We ran DFT-r2SCAN on rhombohedral Ga4 Pd1 Pt3 (R3, No. 146) and found that its unscreened plasma frequency is 3.38 eV, its √⟨v_F²⟩ is 5.62 ×10⁵ m/s, its ρ0λ product is 25.0 ×10⁻¹⁶ Ω m², its plasma frequency along the direction where it is lowest is 3.18 eV, its largest intraband plasma frequency is 3.47 eV and its product of bulk resistivity and mean free path (ρ0λ) along the optimal axis is 23.9 ×10⁻¹⁶ Ω m². When LiLaZn2Ge2 (P-3m1) is calculated with DFT-r2SCAN, the unscreened plasma frequency is 2.48 eV, the √⟨v_F²⟩ is 6.81 ×10⁵ m/s, the ρ0λ product is 56.5 ×10⁻¹⁶ Ω m², the plasma frequency along the direction where it is lowest is 2.15 eV, the largest intraband plasma frequency is 3.03 eV and the product of bulk resistivity and mean free path (ρ0λ) along the optimal axis is 39.1 ×10⁻¹⁶ Ω m². When monoclinic Fe2 Ga5 Ti4 (P2/m, No. 10) is calculated with DFT-r2SCAN, the unscreened plasma frequency is 3.21 eV, the √⟨v_F²⟩ is 3.58 ×10⁵ m/s, the ρ0λ product is 18.4 ×10⁻¹⁶ Ω m², the plasma frequency along the direction where it is lowest is 2.30 eV, the largest intraband plasma frequency is 4.25 eV and the product of bulk resistivity and mean free path (ρ0λ) along the optimal axis is 11.2 ×10⁻¹⁶ Ω m². We ran r²SCAN+rVV10 on trigonal Bi2 La1 Mg2 (P-3m1, No. 164) and found that its unscreened plasma frequency is 3.23 eV, its √⟨v_F²⟩ is 4.97 ×10⁵ m/s, its ρ0λ product is 25.0 ×10⁻¹⁶ Ω m², its plasma frequency along the direction where it is lowest is 1.15 eV, its largest intraband plasma frequency is 3.87 eV and its product of bulk resistivity and mean free path (ρ0λ) along the optimal axis is 17.5 ×10⁻¹⁶ Ω m². We ran DFT-r2SCAN on cubic Cr1 Pt1 Zn2 (Fm-3m, No. 225) and found that its unscreened plasma frequency is 4.71 eV, its √⟨v_F²⟩ is 7.51 ×10⁵ m/s and its ρ0λ product is 16.9 ×10⁻¹⁶ Ω m². When cubic La1 O12 W4 (Im-3m, No. 229) is calculated with r²SCAN+U, the unscreened plasma frequency is 4.68 eV, the √⟨v_F²⟩ is 7.52 ×10⁵ m/s, the ρ0λ product is 17.0 ×10⁻¹⁶ Ω m² and the current spin polarization is 19 %. When tetragonal Al3 Co4 Ti1 (I4/mmm, No. 139) is calculated with DFT-r2SCAN, the unscreened plasma frequency is 3.90 eV, the √⟨v_F²⟩ is 5.21 ×10⁵ m/s, the ρ0λ product is 17.3 ×10⁻¹⁶ Ω m², the plasma frequency along the direction where it is lowest is 0.77 eV, the largest intraband plasma frequency is 4.74 eV and the product of bulk resistivity and mean free path (ρ0λ) along the optimal axis is 11.7 ×10⁻¹⁶ Ω m². When monoclinic Au2 Sb1 Zn1 (C2/m, No. 12) is calculated with DFT-r2SCAN, the unscreened plasma frequency is 7.50 eV, the √⟨v_F²⟩ is 11.0 ×10⁵ m/s, the ρ0λ product is 10.2 ×10⁻¹⁶ Ω m², the plasma frequency along the direction where it is lowest is 6.64 eV, the largest intraband plasma frequency is 7.96 eV and the product of bulk resistivity and mean free path (ρ0λ) along the optimal axis is 9.07 ×10⁻¹⁶ Ω m².